With r²SCAN+rVV10, we obtain for the reaction N-H* + SiH2(NEt2)2 → N-SiH2(NEt2)* + HNEt2 (first ligand exchange) on Si(100)-(2×1), with one NH2 and one H on each dimer, and every NH2 on the same side of the row (1.18 nm² cell) (remark: not checked against measurements; the by-product is still bonded) an energy of reaction with all products still adsorbed, relative to the isolated reactants of -0.11 eV and a ΔE_des (gaseous product) of 0.33 eV.
With optB88-vdW//rev-vdW-DF2, we obtain for the surface reaction N2O* → NO* + N* over Ir(111) in the presence of 3.1 adsorbed acac groups per nm² (1.61 nm² cell, acac: acetylacetonate) (remark: not checked against measurements; an adsorbed state may be short-lived; the layer rearranges into a lower form than its reference; the layer has a lower arrangement that the search missed; the search may have missed a lower arrangement of the layer) a ΔE of reaction with adsorbates at infinite separation of -0.61 eV.
Calculations on the reaction Ru(tmm)(CO)2* → Ru(CO)2* + tmm* on Al/Ru-terminated RuAl(110) (tmm: trimethylenemethane) with rev-vdW-DF2 (remark: this method puts whole depositions too far uphill) yield a ΔE of reaction with adsorbates at infinite separation of 0.03 eV.
With RPBE//rev-vdW-DF2, we obtain for CH3CH2I(a) → C2H5(a) + I(a) on the Ru(0001) surface with a preadsorbed chlorine density of 5.9 atoms/nm² (supercell area of 1.02 nm²) (remark: not checked against measurements) a ΔE of reaction with adsorbates at infinite separation of -0.48 eV.
Calculations on the surface reaction RhCl(PF3)2* + B* ⟶ Rh(PF3)2* + BCl* on the Rh(100) slab with r²SCAN+rVV10//rev-vdW-DF2 (remark: this method puts whole depositions too far uphill; a bond is so stretched that an adsorbate may be little more than its pieces; a ligand is bound by another atom than usual) yield a ΔE of reaction with adsorbates at infinite separation of 0.41 eV.
With rev-vdW-DF2, we obtain for the reaction CH3C(CH)N* → CH2C(CH)N* + H* on Co/Si-terminated CoSi2(110) (remark: not checked against measurements) a ΔE of reaction with adsorbates at infinite separation of 0.02 eV.
Calculations on the ligand transfer F* + SiH2Cl2 → Cl* + SiH2FCl, which hands Cl to a top Al atom (originally bonded to 3 O and 3 F) on surface-fluorinated α-Al2O3(0001), 15.3 F nm⁻² (1.37 nm² supercell) with RPBE//r²SCAN+rVV10 (remark: not checked against measurements; a surface atom is also pulled from its site) yield an energy of the adsorbed products relative to the separated reactants, before desorption of 1.68 eV.
With r²SCAN on r²SCAN+rVV10 geometries, we obtain for the reaction Ge-Ge + HF → Ge-F + H-Ge of one molecule with one Ge-Ge bond in GeSe glass (scission of a representative 2.53 Å Ge–Ge bond, attacked end attached to 2 Se and 2 Ge, leaving end to 2 Se and 2 Ge at 95°, 108° and 139° relative to the scissile bond) (remark: the same calculation in r2SCAN+rVV10 missed its lab check on reaction energies; a learned potential made the glass; other bonds change too) an energy of reaction from the separated gas molecule and glass, negative when energetically favored of 0.44 eV.
With rev-vdW-DF2, we obtain for the reaction Sc(Me-amd)3* → Sc(CH3NC(CH3)NCH2)(Me-amd)2* + H* on Sc/Si-terminated ScSi(010) (axes c < a < b) (Me-amd: N,N'-dimethylacetamidinate) (remark: this method puts whole depositions too far uphill) a ΔE of reaction with adsorbates at infinite separation of 0.03 eV.
Calculations on the surface step Cu(CH3N(CH3)CH2C(CH3)O)* → Cu* + CH3N(CH3)CH2C(CH3)O* on the Al/Cu-terminated η2-CuAl(001) surface (axes b < c < a) with rev-vdW-DF2 (remark: this method puts whole depositions too far uphill) yield a ΔE of reaction with adsorbates at infinite separation of -0.12 eV.
With optB88-vdW//rev-vdW-DF2, we obtain for Ta(CH3O)5(NH3)* → Ta(CH3O)4(NH3)* + CH3O* on the N-terminated ε-TaN(10-11) surface (remark: this method puts whole depositions too far uphill) a ΔE of reaction with adsorbates at infinite separation of -1.60 eV.
With optB88-vdW//rev-vdW-DF2, we obtain for the reaction MoH2Cp2* + H* → MoHCp2* + H2* on Mo(111) (remark: this method puts whole depositions too far uphill; an adsorbate's ring lies on the surface, and has nearly left its metal) a ΔE of reaction with adsorbates at infinite separation of 0.81 eV.
With RPBE//rev-vdW-DF2, we obtain for conversion of the ring species cyclo[CCHCH2CH2CHCHCH2CH]* to cyclo[CCH2CH2CHCCHCH2CH]* with release of H* onto Pt(111) (remark: not checked against measurements) a ΔE of reaction with adsorbates at infinite separation of -0.09 eV.
With optB88-vdW//rev-vdW-DF2, we obtain for the reaction SiH3CH3* → CH3* + SiH3* on Si-terminated MnP-type RhSi(011) (axes b < a < c) precovered with 8.8 Cl per nm² (1.58 nm² cell) (remark: not checked against measurements; a pose with a barely broken bond is lower; an adsorbed state may be short-lived) a ΔE of reaction with adsorbates at infinite separation of -0.17 eV.
Calculations on the reaction CH3NCH2CH(CH3)O* → CH3CHCH2NCH3* + O* on Al/Cu-terminated θ-CuAl2(101) with r²SCAN+rVV10//rev-vdW-DF2 (remark: not checked against measurements; the surface itself rearranges) yield a ΔE of reaction with adsorbates at infinite separation of -0.78 eV.
With r²SCAN+rVV10, we obtain for the reaction N-SiH2(NHtBu)* + H → N-SiH2* + tBuNH2 (ligand's removal by a hydrogen atom; following N-H* + SiH2(NHtBu)2 → N-SiH2(NHtBu)* + tBuNH2; the grafted Si is bonded to one NH of the surface) on β-Si3N4(0001) with 6.0 NH2 and 6.0 NH per nm² (1.50 nm² cell) (remark: not checked against measurements) a reaction energy from separated reactants to separated products of -0.11 eV.
With r²SCAN+rVV10, we obtain for the reaction O-H* + O-Ta(NMe2)4* → (O)2Ta(NMe2)3* + HNMe2 (later ligand exchange; following O-H* + Ta(NMe2)5 → O-Ta(NMe2)4* + HNMe2; the grafted Ta is bonded to one O of the surface) on hydroxylated hexagonal La2O3(0001), with 10.0 OH per nm² (1.20 nm² cell) (remark: not checked against measurements) an energy change of reaction, final state = separated products of 1.12 eV, a reaction energy to the separated products at the best site found of -0.46 eV, a reaction energy to the adsorbed products, before desorption of 0.14 eV and an energy required to desorb the gaseous product of 0.99 eV.
With PBE0-D3(BJ) on r²SCAN+rVV10 geometries, we obtain for the reaction Si-H + CH3OH → Si-OCH3 + H2 of one molecule with one Si-H bond in hydrogenated amorphous silicon carbide (SiC:H) with 42% H (modelled as Si40C44H60) (at one 1.49 Å bond picked for a low transition state, with the attacked Si bonded to 1 H and 3 C, and the leaving H to 1 Si) (remark: the same calculation in r2SCAN+rVV10 missed its lab check on reaction energies; the glass is a bond-switching model) a ΔE_rxn (vs. free molecule + empty glass, by-product removed to the gas phase, negative = favourable) of -0.83 eV.
With PBE0-D3(BJ) on r²SCAN+rVV10 geometries, we obtain for the reaction W-O + NH3 → W-NH2 + H-O of one molecule with one W-O bond in WO3 glass (attack on W bonded to 6 O, cleaving one typical 1.93 Å bond to O that bridges 2 W at 109°) (remark: the same calculation in r2SCAN+rVV10 missed its lab check on reaction energies; a learned potential made the glass; its cells are open ones, with large voids; the search is unsure in glasses with a metal; the attacked bond doesn't fully break) an energy of reaction from the separated gas molecule and glass, negative when energetically favored of 0.11 eV.
With ωB97M-V//r²SCAN+rVV10, we obtain for the reaction C2H5* + H* → C2H6(g) (recombinative desorption) at two neighbouring top atoms (Al-C2H5 and Al-H) on otherwise H-covered AlN(0001) (H on three top atoms in four, 1.00 nm² cell) (remark: not checked against measurements) an energy change of reaction, final state = separated products of 3.16 eV.
With rev-vdW-DF2//r²SCAN+rVV10, we obtain for the etch step (*N)(*O)2Si(NH2) + HF(g) + HF(g) → (*O)2SiF(NH2) + *NH + HF(g) (HF breaking the Si-N back bond, with a second HF as the proton's relay) on a-Si2N2O slab carrying 1.7 NH2, 3.4 OH and 3.4 NH per nm² of surface (attack on the 1.72 Å bond of the Si with pre-reaction bonds to O (1.63, 1.64 Å) and N (1.71, 1.72 Å), in a cell of 1.18 nm²) (remark: not checked against measurements; its edge-sharing tetrahedra may be unusually reactive; one patch of a glass that a learned potential made; one site of one small amorphous model; the surface is metastable, as it has a lower form) a reaction energy from separated reactants to separated products of -0.44 eV, a reaction energy ΔE_r (free reactants to adsorbed products, desorption excluded) of -0.91 eV and an E_des of the gaseous product of 0.47 eV.
With r²SCAN+rVV10//rev-vdW-DF2, we obtain for the reaction HfH(cyclo[CCHCHCHCH])Cp(NH)Cl* → HfH(cyclo[CCHCHCHCH])CpCl* + NH* on Hf/N-terminated HfN(100) (remark: this method puts whole depositions too far uphill) a ΔE of reaction with adsorbates at infinite separation of 1.40 eV.
Calculations on the reaction Zn-O + HCl → Zn-Cl + H-O of one molecule with one Zn-O bond in ZnSnO3 glass (for cleavage of one typical 1.93 Å bond between the Zn under attack (bound to 4 O) and the departing O (bound to 3 Zn and 1 Sn, at 110°, 119° and 126° to that bond)) with r²SCAN on r²SCAN+rVV10 geometries (remark: the same calculation in r2SCAN+rVV10 missed its lab check on reaction energies; a learned potential made the glass; other bonds change too; the search is unsure in glasses with a metal; the molecule falls apart with no barrier; the attacked bond doesn't fully break; the energy may include a settling of the glass) yield an energy of reaction from the separated gas molecule and glass, negative when energetically favored of 0.67 eV.
Calculations on Ni–CH3CH(CH3)NCHCHNC(CH3)CH3 bond cleavage in adsorbed Ni(CH3CH(CH3)NCHCHNC(CH3)CH3) on Ni(111), with both fragments staying adsorbed with RPBE//rev-vdW-DF2 (remark: this method puts whole depositions too far uphill) yield a ΔE of reaction with adsorbates at infinite separation of 0.25 eV.